First-principles data

| Compound | Case | Functional | Remark | Forward activation energy [eV] | Reverse activation energy [eV] |
|---|---|---|---|---|---|
| As dangling bond backed by two Ga and one As, near the Al2O3/As-terminated GaAs(001) interface | 1.2 Å into the GaAs from interface 1, the upper As-terminated (001) face of GaAs against Al2O3, total charge 0, reaction: among the atoms of As• + HCl, a step that breaks Cl-H and forms As-H | r2SCAN | one path at one site in one model; a more direct path may be much lower; not checked against measurements | 0.05 | 1.82 |